Compound, Space group, System, Functional, Remark, Result
bare a-InGaZnO4 surface, -, "O atom (in HO2; bonded to O, and to Zn of the surface; accepting an H bond from O) of reacted H2O2 (split into HO2 (on Zn) and H (on O)), 0.86 nm⁻² coverage", r²SCAN+rVV10, "one small patch, and a learned potential made the glass; other products may be lower", "bond length d(O-O) 1.47 angstrom; O–Zn bond length to the surface 1.94 angstrom; accepted H-bond length (H···acceptor, O donor) 1.73 angstrom; Δz above the uppermost heavy atom of the adsorbate-free surface 0.1 angstrom"
hydroxylated anatase TiO2(001) with 4.7×10¹⁴ cm⁻² terminal OH groups, -, "reaction OH* + EtSH → SEt* + H2O (surface group's replacement), lateral cell area of 1.28 nm²", RPBE//r²SCAN+rVV10, not checked against measurements, "reactant adsorption energy (negative if bound) 0.23 eV; reaction energy after desorption of the gaseous product, relative to the separated reactants 0.63 eV; E_rxn with the gaseous product still adsorbed, relative to the separated reactants 1.03 eV; desorption energy of the gaseous product -0.40 eV"
gaseous SnF2Br, -, name: bromodifluorotin, ωB97M-V//ωB97X-D3(BJ), -, Sn 5s component of the MO hosting the attached electron after geometry relaxation of the anion 33 %; Br 4p component of the MO hosting the attached electron after geometry relaxation of the anion 30 %; Sn 5p component of the MO hosting the attached electron after geometry relaxation of the anion 20 %; F 2p component of the MO hosting the attached electron after geometry relaxation of the anion 14 %; root-mean-square radius of the excess electron's orbital at the optimized anion geometry 2.1 angstrom
α-cristobalite SiO2(101) with 4.9 single silanols per nm², -, "reaction O-H* + SiMe2(NMe2)2 → O-SiMe2(NMe2)* + HNMe2 (first ligand exchange), 1.63 nm² cell", ωB97M-V//r²SCAN+rVV10, r2SCAN+rVV10 missed its lab check on barriers; a higher saddle may lie on the way; includes a rearrangement after desorption, "energetic span δE, max(E_j − E_i) with state j after state i, desorption included 0.44 eV"
"amorphous Si36N22C28H54 (SiCN:H, [H] = 39 at.%)", -, "reaction Si-C + NH3 → Si-NH2 + H-C of one molecule with one Si-C bond, attack at the Si of one SiN1C3 unit, 1.85 Å bond taken as typical, leaving C attached to 1 H and 3 Si at 104°, 111° and 116° to this bond", r²SCAN+rVV10, this method missed its lab check on reaction energies; the glass is a bond-switching model; other bonds change too, reaction energy relative to the gas-phase molecule and the pristine glass (negative = exothermic) 1.65 eV
Σ55 (9-52)[11-2] symmetric tilt grain boundary in bcc Mo, -, -, r2SCAN meta-GGA, this method missed its lab check, GB energy 2.218 J m-2; excess volume per unit interface area 0.28 angstrom
3C-SiC, F-43m, Rh on Si's site, HSE06 hybrid DFT, less sure for a partly filled d or f shell; a lower state may be missing, (0/+) charge transition level above the VBM 1.69 eV; (0/+) charge transition level below the CBM 0.54 eV
product complex of the gas-phase ligand exchange Al(N(CH3)2)3 + Al(CH3)3 → Al(N(CH3)2)2(CH3) + Al(N(CH3)2)(CH3)2, -, spin singlet, ωB97X-D3(BJ), -, "S_rel (298 K, 1 bar, separated reactants as zero) -216.4 J/(mol K); N–Al distance for the extra bond between the two reactants 1.96 angstrom; Mayer bond order for the additional inter-reactant N-Al bond 0.61; net Hirshfeld charge on the first reactant moiety 0.19 e"